DFT results

With r2SCAN+rVV10, we obtain for fluorinated bixbyite In2O3(111), with 3.4 bridging F per nm², after replacing 1.7 O per nm² by 2 F each (1.78 nm² cell) (remark: from a provisional projection) a mean ICOHP before surface modification of the In–F and In–O backbonds that stay unbroken (surface In that binds 1 of the added F atoms) of -3.51 eV and an average ICOHP of intact back bonds to F and O after modification, for surface In bonded to 1 added F of -3.58 eV. Calculations on the rearranged, fluorinated (101̄0) surface of wurtzite ZnO with fluorine on it, after adsorbing 6.0 molecules of HF per square nanometer (surface area of 1.34 nm² per cell) with r2SCAN+rVV10 (remark: a rebuilt layer, which a real surface needn't reach; from a provisional projection) yield a mean ICOHP of the intact back bonds to F, O before the modification (lifted surface Zn bonded to 3 F of the added atoms) of -1.76 eV and a mean ICOHP of the intact back bonds to F, O after the modification (lifted surface Zn bonded to 3 F of the added atoms) of -1.29 eV. Calculations on the reconstructed fluorinated monoclinic ZrO₂(1̄11) surface bearing F, after adsorption of 0.8 HF/nm² (surface area of 1.33 nm² per cell) with r2SCAN+rVV10 (remark: a rebuilt layer, which a real surface needn't reach; from a provisional projection) yield a mean ICOHP before surface modification of the Zr–F and Zr–O backbonds that stay unbroken (surface Zr that binds 1 of the added F atoms) of -3.87 eV and an average ICOHP of intact back bonds to F and O after modification, for surface Zr bonded to 1 added F of -3.47 eV. With r2SCAN+rVV10, we obtain for a rearranged form of fluorinated rutile TiO2(110), with terminal F and bridging F, after adsorbing 1.7 HF per nm² (1.15 nm² cell) (remark: a rebuilt layer, which a real surface needn't reach; from a provisional projection; sensitive to the slab's thickness) a mean ICOHP before surface modification of the Ti–F and Ti–O backbonds that stay unbroken (surface Ti that binds 1 of the added F atoms) of -3.68 eV and an average ICOHP of intact back bonds to F and O after modification, for surface Ti bonded to 1 added F of -4.41 eV.